| Formula | Space group | System | Method | Compression modulus [GPa] | experimental value |
|---|---|---|---|---|---|
| AlN3Sc2 | Immm | - | r2SCAN | 225 | - |
| ordered Ta0.25Nb0.75P | Pm | - | MACE-MPA-0 (machine-learned potential) | 73 | - |
| GaInN10Sc8 | P-1 | - | MACE-MPA-0 (machine-learned potential) | 189 | - |
| CdSeTe2Zn2 | P3m1 | - | Stillinger-Weber (force field) | 55 | - |
| Ga2InP2Sb | Imm2 | lattice fixed to that of InGa2As2Sb | PBEsol | 43 | - |
| TiSn4S10 | P-3m1 | - | MACE-MPA-0+D3(BJ) (machine-learned potential) | 45 | - |
| Co4MgO5 | I-4m2 | - | rigid-ion Morse (force field) | 119 | - |
| Fe3Si | Pm-3m | - | PBEsol | 209 | - |
| AsNa4PZn | R3m | - | MACE-MPA-0 (machine-learned potential) | 28 | - |
| CdIMgP | P3m1 | - | PBE+D3(BJ) | 27 | - |
| wurtzite OZn | P63mc | - | PBE+D3(BJ) | 134 | bulk modulus = 139.4 GPa (wurtzite) |
| INi2P | P-6m2 | - | PET-OMat-S (machine-learned potential) | 89 | - |
| ordered Ge0.2Si0.8C | I-4m2 | - | PBEsol | 215 | - |
| CuGaO8W2 | P2 | - | MACE-MPA-0 (machine-learned potential) | 144 | - |
| PbSe | Fm-3m | lattice fixed to that of PbS | PET-OMat-S (machine-learned potential) | 67 | unstrained PbSe (cubic, Fm-3m): bulk modulus = 54 GPa (from single-crystal elastic constants) |
| Al2C4Ti3V3 | P-3m1 | - | SevenNet-l3i5 (machine-learned potential) | 150 | - |
| O2Si | R32 | - | rigid-ion Morse (force field) | 65 | O2Si (amorphous, fused silica): bulk modulus = 37 GPa (298 K, adiabatic) |
| AlGa3In2P6 | Cm | - | GFN1-xTB (tight binding) | 72 | - |
| AlAuGa | F-43m | lattice fixed to that of CuGaAl | PBEsol | 227 | - |
| c-Si | - | - | Tersoff (force field) | 99 | bulk modulus = 98 GPa (diamond) |
| NaAg3I4 | P-43m | - | GFN1-xTB (tight binding) | 34 | - |
| Cu2GaInO4 | P2/m | - | MACE-MPA-0+D3(BJ) (machine-learned potential) | 135 | - |
| Al8As7P | Pmm2 | - | GFN1-xTB (tight binding) | 68 | - |
| InGaP2 | R3m | on the lattice of InGaAs2 | LDA | 44 | - |
| VTi3Si8 | Pmm2 | - | PET-OMAD-S (machine-learned potential) | 139 | - |
| Ag2GaInTe4 | I-4 | - | PET-MAD-S 1.6+D3(BJ) (machine-learned potential) | 45 | - |
| Ba2HfO4 | I4/mmm | - | PBE | 110 | - |
| HfTa2Mo3C6 | Pm | - | PET-OMat-S (machine-learned potential) | 293 | - |
| Co3Ge2SiTi3 | P-6 | - | MACE-MPA-0 (machine-learned potential) | 181 | - |
| ZrWGe | Ima2 | - | PET-OMAD-S (machine-learned potential) | 178 | - |
| La2NbO8V | I-4 | - | SevenNet-0 (machine-learned potential) | 112 | - |
| AuIn2 | Fm-3m | - | PBE | 53 | - |